Calculated properties

r²SCAN run on Zr at an Pd site in a-Pd₈₀Si₂₀, mean value over the sites sampled (remark: not checked against measurements; a learned potential made the glass; some hops end in hardly any well; sites were chosen for an easy hop of the host's atom) finished: migration barrier into a neighboring Pd vacancy = 0.38 eV
PBEsol on r2SCAN geometries run on Ga at an Pd site in a-Pd₈₀Si₂₀, mean value over the sites sampled (remark: not checked against measurements; a learned potential made the glass; some hops end in hardly any well; only 1 site gave a value; sites were chosen for an easy hop of the host's atom) finished: migration barrier into a neighboring Pd vacancy = 0.18 eV
RPBE on r2SCAN geometries run on Si at an Pd site in a-Pd₈₀Si₂₀, mean value over the sites sampled (remark: not checked against measurements; a learned potential made the glass; only 2 sites gave a value; sites were chosen for an easy hop of the host's atom) finished: migration barrier into a neighboring Pd vacancy = 0.37 eV